Computed values

r²SCAN+rVV10 run on tetragonal SrSnP [P4/nmm] finished: mean ε2 over 800–2500 nm (interband only, no Drude term) = 4.6
r2SCAN run on orthorhombic SrIrIn3Ga [Pmma] finished: mean ε2 over 800–2500 nm (interband only, no Drude term) = 14
r²SCAN+rVV10 run on tetragonal CaMnBi2 [P4/nmm] finished: mean ε2 over 800–2500 nm (interband only, no Drude term) = 7.0
r²SCAN+rVV10 run on tetragonal SmSbTe [P4/nmm] finished: mean ε2 over 800–2500 nm (interband only, no Drude term) = 11